Computed values

Formula, Symmetry, Case, Theory, Remark, ²⁹Si isotropic hyperfine coupling constant [MHz], A_dip(²⁹Si) (A∥ = A_iso + 2A_dip) [MHz]
c-silicon, -, "substitutional magnesium atom (Mg_Si), charge -1, spin 1/2, about C3v symmetry, nucleus: Si with 4 Si at 2.34 to 2.36 Å, 6.17 Å from the atom with the most spin, mean of 3 alike", r²SCAN on HSE06 geometries, the isotropic part lacks core polarization, -6.81, -2.61
4H-silicon carbide, -, "titanium interstitial (Ti_i), 4H polytype, charge 0, spin 1, about Cs symmetry, nucleus: Si with 4 C at 1.79 to 1.99 Å and 1 Ti at 2.22 Å, 2.22 Å from the atom with the most spin, mean of 2 alike", HSE06 hybrid DFT, the ground state is unsure; the isotropic part lacks core polarization, -3.27, -2.72
beta-silicon nitride, "P63/m, No. 176", "vacancy–vacancy complex (v_N–v_Si), charge +1, spin 1, on the N site with 3 Si at a mean 1.73 Å, about C1 symmetry, nucleus: Si with 4 N at 1.71 to 1.74 Å, 3.25 Å from the atom with the most spin, mean of 2 alike", PBEsol on HSE06 geometries, the isotropic part lacks core polarization, 11.1, -0.63
zinc-blende Si0.5Ge0.5, -, "vacancy–vacancy complex (v_Ge–v_Si), an ordered alloy, charge -1, spin 1/2, about C1 symmetry, nucleus: Si with 4 Ge at 2.39 to 2.42 Å, 2.39 Å from the atom with the most spin", DD-PBE0 on HSE06 geometries, the ground state is unsure; sensitive to the k-mesh; the isotropic part lacks core polarization, -15.0, -4.37
alpha-quartz silica, "P3221, No. 154", "boron–fluorine complex (B_Si–F_O), charge -1, spin 1/2, about C1 symmetry, nucleus: Si with 3 O at 1.65 Å, with the most spin", r²SCAN on HSE06 geometries, this charge is never the stable one; the isotropic part lacks core polarization, -1533, -54.7
disilicon dinitride oxide, "Cmc21, No. 36", "vacancy–vacancy complex (v_O–v_Si), charge 0, spin 1, about C1 symmetry, nucleus: Si with 1 O at 1.64 Å and 3 N at 1.71 to 1.74 Å, 4.55 Å from the atom with the most spin", r²SCAN on HSE06 geometries, the ground state is unsure; the isotropic part lacks core polarization, 8.50, -0.98